First-principles data

MgGeN2 (R3m), +2% biaxial strain in the (0001) plane, other dimensions held
functional: PET-OMAD-S (machine-learned potential)
elastic strain energy: 10.05 meV atom⁻¹
average in-plane stress (σ$_{xx}$ + σ$_{yy}$)/2 (tensile > 0): 6.347 GPa

AlScLu$_2$O$_6$ (I4/m), at 8 GPa
functional: r2SCAN
average volume per atom: 10.5 Å³/atom